rev-vdW-DF2 predicts that Br1 Cl1 Co2 Se2 (space group P-1) (remark: doubtful: it includes the strain energy of another functional's geometry) has an alloy formation enthalpy from the C2/m parent compounds CoSeBr and CoSeCl of 0.752 meV atom⁻¹.